With r2SCAN+rVV10, we obtain for cubic V(111) on a tetragonal ZrO2(101) substrate a closest atomic contact across the interface of 1.93 Å and an interface dipole barrier of 0.452 eV.
Calculations on cubic Pd(111) on an orthorhombic Cu2HgSiS4(010) substrate with r2SCAN+rVV10 yield a closest atomic contact across the interface of 2.30 Å and an interface dipole barrier of 0.312 eV.
With r2SCAN+rVV10, we obtain for cubic LaSe(100) on a cubic TiPtSn(100) substrate a closest atomic contact across the interface of 2.84 Å and an interface dipole barrier of -2.10 eV.
With r2SCAN+rVV10, we obtain for cubic Cu(111) on a rhombohedral RbLaO2(0001) substrate a closest atomic contact across the interface of 3.30 Å and an interface dipole barrier of 3.22 eV.
Calculations on orthorhombic PdP2O6(010) on a cubic InAs(110) substrate with r2SCAN+rVV10 yield a closest atomic contact across the interface of 2.16 Å.
Calculations on tetragonal Mo2N(001) on a rhombohedral GaGeTe(0001) substrate with r2SCAN+rVV10 yield a closest atomic contact across the interface of 2.85 Å and an interface dipole barrier of -0.343 eV.
Calculations on trigonal TiTe2(0001) on a cubic ScAuSn(110) substrate with r2SCAN+rVV10 yield a closest atomic contact across the interface of 2.73 Å and an interface dipole barrier of 0.762 eV.
With r2SCAN+rVV10, we obtain for cubic TbMg(110) on a tetragonal ZnSiAs2(110) substrate a closest atomic contact across the interface of 2.73 Å and an interface dipole barrier of -0.913 eV.
Calculations on cubic LaMg(110) on a tetragonal MgSiAs2(110) substrate, lattice match 2 with r2SCAN+rVV10 yield a closest atomic contact across the interface of 2.82 Å and an interface dipole barrier of -0.979 eV.
With r2SCAN+rVV10, we obtain for Fm-3m HoAs(100) on P-4m2 AlInP2(001) [zincblende (100)] a closest atomic contact across the interface of 2.97 Å and an interface dipole barrier of -0.550 eV.
With r2SCAN+rVV10, we obtain for Fm-3m Co(110) on Pm-3m SrZrO3(100), fit 3 a closest atomic contact across the interface of 1.94 Å and an interface dipole barrier of 1.60 eV.
Calculations on hexagonal MoP(0001) on an orthorhombic BiGaO3(001) substrate, lattice match 2 with r2SCAN+rVV10 yield a closest atomic contact across the interface of 2.02 Å and an interface dipole barrier of -0.885 eV.